First-principles data

Q: What does HSEsol give for the (100) surface of tetragonal HfNi2B2 (space group No. 139) (film thickness 6.8 Å)?
A: The work function is 4.36 eV.